Within r²SCAN, a (1 0 2)-oriented tetragonal Al₂CoCr surface (P4/mmm, no. 123) is found to have a surface energy of 1.87 J/m2.

Within r²SCAN, a (2 0 1̄)-oriented monoclinic NiZr₄Si₄ surface (C2/m, no. 12) (spin-unpolarized) is found to have a surface energy of 2.00 J/m2.

The (102) surface of CoSi (P21/c) (no spin) was studied in r²SCAN, where its surface energy equals 2.11 J/m2.

The (101) surface of Zr3O (Imma) was studied in r²SCAN, where its surface energy equals 1.92 J/m2.

The (102) surface of chalcopyrite AgInS2 (I-42d) was studied in r²SCAN+rVV10, where its surface energy equals 0.61 J/m2.

Within r²SCAN+rVV10, the (215) surface of Cr3Mn2 (I4/mmm) is found to have a surface energy of 2.60 J/m2.

Within r²SCAN, a (1 0 2)-oriented orthorhombic Zr₆O₂N surface (Pnnm, no. 58) is found to have a surface energy of 1.95 J/m2.

Within r²SCAN, a (101̄1)-oriented hexagonal Li₅SbSe surface (P6₃/mmc, no. 194) is found to have a surface energy of 0.46 J/m2.

Within r²SCAN, a (0 1 0)-oriented monoclinic NbTaO₄ surface (P2₁, no. 4) is found to have a surface energy of 1.35 J/m2.

a (011̄1)-oriented trigonal copper antimony diselenide surface (P3m1, no. 156) was studied in r²SCAN+rVV10, where its surface energy equals 0.36 J/m2.

Within r²SCAN+rVV10, a (0001)-oriented trigonal Mo₄MnCoNiB₇N₇SeS₇Cl₆ surface (P3̄, no. 147) is found to have a surface energy of 0.11 J/m2.

The (001) surface of LaAsS (Pnma) was studied in r²SCAN+rVV10, where its surface energy equals 0.72 J/m2.

Within r²SCAN, a (3 1 1̄)-oriented monoclinic Ta₁₇CrN₉ surface (Cm, no. 8) is found to have a surface energy of 2.88 J/m2.

a (1 1 2)-oriented monoclinic RuMnCa₂O₆ surface (P2₁/c, no. 14) was studied in r²SCAN, where its surface energy equals 1.32 J/m2.

a (1 0 0)-oriented cubic Li₆NI₃ surface (Fm3̄m, no. 225) was studied in r²SCAN (remark: perhaps lowered by a distortion), where its surface energy equals 0.18 J/m2.

Within r²SCAN, a (112̄3)-oriented rhombohedral W₂Cr₂InO₃F₉ surface (R32, no. 155) (remark: may be polar) is found to have a surface energy of 0.78 J/m2.